{"formula": "KBaIr", "sg": "P-3m1", "xc": "r2SCAN", "density [g cm⁻³]": 4.31, "energy above the convex hull of competing phases [meV per atom]": 15, "cohesive energy [eV/atom]": 3.54, "N(E_F) [per eV per atom]": 0.67}
{"formula": "ThAl12", "sg": "I4/mmm", "xc": "r2SCAN", "density [g cm⁻³]": 4.08, "energy above the convex hull of competing phases [meV per atom]": 20, "cohesive energy [eV/atom]": 3.88, "N(E_F) [per eV per atom]": 0.42}
{"formula": "Y₂Ba₃O₆", "sg": "I4/mmm, tetragonal", "xc": "r2SCAN", "density [g cm⁻³]": 5.54, "energy above the convex hull of competing phases [meV per atom]": 48, "cohesive energy [eV/atom]": 6.09}
{"formula": "Ca4MgFe3O8", "sg": "P-4", "xc": "r2SCAN+U", "density [g cm⁻³]": 3.88}
{"formula": "NiLi₂OF₂", "sg": "I4/mmm, tetragonal", "xc": "r2SCAN+rVV10", "density [g cm⁻³]": 4.17, "energy above the convex hull of competing phases [meV per atom]": 84, "cohesive energy [eV/atom]": 4.58}
{"formula": "SrIrO4", "sg": "C2/c", "xc": "r2SCAN", "density [g cm⁻³]": 6.32, "energy above the convex hull of competing phases [meV per atom]": 22, "cohesive energy [eV/atom]": 5.00}
{"formula": "hcp Mg", "sg": "P63/mmc", "xc": "r2SCAN", "density [g cm⁻³]": 1.79, "cohesive energy [eV/atom]": 1.71, "N(E_F) [per eV per atom]": 0.365, "experiment": "density = 1.74 g/cm³ (HCP, 298 K), cohesive energy = 35 kcal/mol (298 K)"}
{"formula": "Ag₃₂WY₃₁", "sg": "Im-3m, cubic", "xc": "r2SCAN", "density [g cm⁻³]": 7.05, "energy above the convex hull of competing phases [meV per atom]": 51, "cohesive energy [eV/atom]": 3.82, "N(E_F) [per eV per atom]": 0.60}
{"formula": "ordered Cd₀.₆Zn₀.₄Se₀.₈S₀.₂", "sg": "Imm2, orthorhombic", "xc": "r2SCAN+rVV10", "density [g cm⁻³]": 5.38, "energy above the convex hull of competing phases [meV per atom]": 26, "cohesive energy [eV/atom]": 2.89}
{"formula": "NiY₁₅Ge₁₆O₅₆", "sg": "Cm, monoclinic", "xc": "r2SCAN", "density [g cm⁻³]": 5.91}
{"formula": "Sn₇Rh₂Sr₃", "sg": "Cmmm, orthorhombic", "xc": "r2SCAN", "density [g cm⁻³]": 6.77, "energy above the convex hull of competing phases [meV per atom]": 39, "cohesive energy [eV/atom]": 3.85, "N(E_F) [per eV per atom]": 0.51}
{"formula": "Ga₃Pt₈La₃", "sg": "C2/m, monoclinic", "xc": "r2SCAN+rVV10", "density [g cm⁻³]": 13.46, "energy above the convex hull of competing phases [meV per atom]": 1, "cohesive energy [eV/atom]": 6.10, "N(E_F) [per eV per atom]": 0.33}